{"formula": "hexagonal LaNbN2", "sg": "P63/mmc", "xc": "r2SCAN meta-GGA", "volume per atom [Å^3/atom]": 13}
{"formula": "Fe2Pd6Cu", "sg": "Fmmm", "case": "(010) surface", "xc": "r2SCAN meta-GGA", "surface energy σ [J m-2]": 1.5}
{"formula": "cubic Zr3InC(310) surface", "sg": "Pm-3m", "xc": "r2SCAN meta-GGA", "surface energy σ [J m-2]": 2.0}
{"formula": "orthorhombic NdFe5Ga7", "sg": "Imm2", "xc": "r2SCAN meta-GGA", "formation energy per atom [eV/atom]": -0.3}
{"formula": "chalcopyrite ZnSnAs2", "sg": "I-42d", "case": "(110) surface", "xc": "r2SCAN meta-GGA", "r2SCAN E_ads(CH4, molecular) [eV]": -0.08}
{"formula": "A-type Dy2O3(0001) surface", "xc": "r2SCAN meta-GGA", "remark": "4f levels left out", "ionisation energy [eV]": 6.6}
{"formula": "orthorhombic Mg6Cu2In", "sg": "Immm", "xc": "DFT-LDA", "density ρ [g/cm^3]": 3.82, "ΔE vs. competing phases [meV/atom]": 23, "DOS at EF [per eV per atom]": 0.32}
{"formula": "hexagonal TmFe2Al(0001) surface", "sg": "P63/mmc", "xc": "r2SCAN meta-GGA", "remark": "on (0001), O next to Al and Tm, H to Fe", "DFT-r2SCAN energy of side-by-side H2O dissociation products [eV]": -2.84}
{"formula": "monoclinic Cu2Al2Se3S(101) surface", "sg": "C2", "xc": "r2SCAN meta-GGA", "surface energy σ [J m-2]": 0.6}
{"formula": "ZnInAsTe", "sg": "Cc", "xc": "HSE06+D3", "formation energy per atom [eV/atom]": -0.4}
{"formula": "monoclinic CaLa2Te4", "sg": "P2/m", "xc": "r²SCAN+rVV10", "volume per atom [Å^3/atom]": 38}
{"formula": "orthorhombic HfPtZn", "sg": "Pnma", "xc": "r2SCAN meta-GGA", "density ρ [g/cm^3]": 14.19, "ΔE vs. competing phases [meV/atom]": 65, "cohesive energy (E_coh) [eV/atom]": 5.35, "DOS at EF [per eV per atom]": 0.51}
{"formula": "monoclinic BaTi5O11", "sg": "P21/c", "case": "Sc substituting for Ti", "xc": "r²SCAN, against HSE06's band edges", "defect donor level below the conduction band edge [eV]": 3.12, "acceptor energy level EA measured from the top of the valence band [eV]": 1.17, "ionisation energy of the defect's deepest level with respect to the closer band edge [eV]": 1.17}
{"formula": "monoclinic Sc3Te2Se", "sg": "C2/m", "case": "neutral Se vacancy defect, Se-rich", "xc": "r2SCAN meta-GGA", "E_form [eV]": 4.1}
{"formula": "tetragonal HfTaGe(110) surface", "sg": "I4/mmm", "case": "slab: large", "xc": "RPBE", "adsorption energy of atomic hydrogen at the GGA-RPBE level [eV]": -0.91, "adsorption energy of atomic nitrogen at the GGA-RPBE level [eV]": -2.32, "RPBE adsorption energy of H relative to that of N [eV]": 1.406}
{"formula": "orthorhombic TaReAs", "sg": "Pnma", "xc": "r2SCAN meta-GGA", "compression modulus [GPa]": 249}
{"formula": "orthorhombic NbW5", "sg": "Cmmm", "case": "F interstitial", "xc": "r2SCAN meta-GGA", "interstitial fluorine binding energy [eV]": -1.90, "volume occupied by a single inserted F atom [Å³]": 11.7, "change in total magnetization of the cell upon insertion of one F atom [μ_B]": 0.00}
{"formula": "tetragonal BaMg6Ge2", "sg": "P4/mmm", "case": "C interstitial", "xc": "r2SCAN meta-GGA", "interstitial carbon binding energy [eV]": -1.10, "volume occupied by a single inserted C atom [Å³]": 4.5, "change in total magnetization of the cell upon insertion of one C atom [μ_B]": 0.00}
{"formula": "hexagonal LaPdPt3B(0001) surface", "sg": "P6/mmm", "xc": "the study of adsorption in the RPA (on RPBE's orbitals and structures)", "RPA energy of CO bound to a single surface atom minus that at its lowest-energy other site [eV]": -0.08}
{"formula": "Fe3Rh", "sg": "P4/mmm", "xc": "r2SCAN meta-GGA", "magnetic moment per atom [Bohr magnetons per atom]": 2.4, "expt.": "Fe0.75Rh0.25 (alloy): saturation moment per atom = 2.39 μB (0 K)"}
{"formula": "cubic InGa3Sb4", "sg": "P-43m", "xc": "r²SCAN+rVV10", "volume per atom [Å^3/atom]": 30}
{"formula": "monoclinic Mg2Si2As3P", "sg": "C2", "case": "Ir substituting for Si", "xc": "the study of a defect (r²SCAN, along one configuration coordinate)", "full width at half height of the defect luminescence band at 300 K [eV]": 0.25, "total Huang-Rhys (HR) factor of the defect centre": 6.8}
{"formula": "SrZnNi(PO4)2", "sg": "P-1", "xc": "r²SCAN+U", "largest site-resolved magnetic moment [μ_B]": 1.71, "saturation magnetisation μ_0M_s [T]": 0.00, "energetic preference for ferromagnetism over the lowest-lying alternative ordering [meV per magnetic atom]": -1}
{"formula": "tetragonal MgRu4Sn3", "sg": "I4/mmm", "xc": "r2SCAN meta-GGA", "formation energy per atom [eV/atom]": -0.2}
{"formula": "tetragonal ZnAl2GeN4", "sg": "I-42m", "case": "Fe substituting for Zn", "xc": "the study of a defect in HSE06 (with r²SCAN's lattice and size correction)", "donor ionisation energy EC − ED calculated with HSE06 [eV]": 2.31, "HSE06 ionization energy of the deepest defect level, measured from the nearer band edge [eV]": 1.94}
{"formula": "hexagonal CaAcIn(11-22) surface", "sg": "P63/mmc", "xc": "r2SCAN meta-GGA", "surface energy σ [J m-2]": 0.9}
{"formula": "monoclinic Y5ScN6", "sg": "C2/m", "xc": "r2SCAN meta-GGA", "modulus of rigidity (G) [GPa]": 131, "Young's modulus (Y) [GPa]": 315}
{"formula": "α-SrTa2O6(201) surface", "xc": "r2SCAN meta-GGA", "ionisation energy [eV]": 6.0}
{"formula": "monoclinic Hf5NbC6", "sg": "C2/m", "xc": "RPBE", "adsorption energy of atomic oxygen at the GGA-RPBE level [eV]": 0.116}
{"formula": "cubic SnS2", "sg": "Fd-3m", "xc": "HSE06 hybrid DFT", "calculated direct gap Eg^dir [eV]": 2.20, "expt.": "SnS2 (CdI2 type (C6), P-3m1): smallest direct gap = 2.88 eV (direct transition, optical absorption)"}
{"formula": "triclinic OsSi7O16", "sg": "P1", "xc": "r2SCAN meta-GGA", "magnetic moment per atom [Bohr magnetons per atom]": 0.0}
{"formula": "orthorhombic CeTh2O6", "sg": "Immm", "xc": "r2SCAN meta-GGA", "density ρ [g/cm^3]": 9.07, "ΔE vs. competing phases [meV/atom]": 7, "cohesive energy (E_coh) [eV/atom]": 7.68}